crystal; symmetry; theory; reflectance at 450 nm [%]; reflectance at 550 nm [%]; reflectance at 633 nm [%]; reflectance at 650 nm [%]
tetragonal Ca4CuIn3; P4/mmm; r2SCAN; 52; 54; 65; 66
tetragonal AgCaLaMg; P4mm; r2SCAN; 51; 55; 59; 60
orthorhombic Pd3Sr2; Immm; r2SCAN; 47; 47; 45; 45
hexagonal Co4SiY; P-6m2; r2SCAN; 53; 62; 65; 65